Computed values

Formula  Symmetry  Theory  Formation energy from the elements [eV atom⁻¹]
AgBi3O4Br2  Amm2  r2SCANh  -1.11
Rb2NaVO4  P21/m  r2SCAN  -2.38
CaFeTc2O6  P4_2/nmc  r2SCAN+U  -2.08
HoHSe  P-6m2  r2SCAN  -1.66
NaCoO2  Pna21  r2SCAN  -1.43
TlPaF6  P2/m  r2SCAN  -3.56
InAlP2  Pmc21  HSEsol  -0.51
Ni2TiSi  Fm-3m  PBE  -0.63